Calculated properties

Compound  Case  Method  max. SiF restoring force [eV/Å]  Vertical displacement of SiF at maximum force [Å]  Angle of departure from the surface normal as the recoiling SiF comes clear [degrees]  Tangential translational energy of the SiF fragment as it breaks free of the surface [eV]  Kinetic energy of the SiF group about its centre of mass as it comes free [eV]  Total kinetic energy of the slab atoms at the moment the SiF comes clear [eV]
α-cristobalite SiO2(101) with 4.9 nm⁻² of single (non-geminal) silanols and 0.6 nm⁻² of added HF  recoil ejection of SiF from the surface, kick along the outward normal to the group SiF as a whole, which has 3 Si-O bonds to the surface and whose Si lies 3.13 Å below the highest atom, 1.63 nm² cell at 0 K, one trajectory after a recoil of 27.94 eV  r²SCAN molecular dynamics  12.59  0.95  36  0.98  1.98  3.26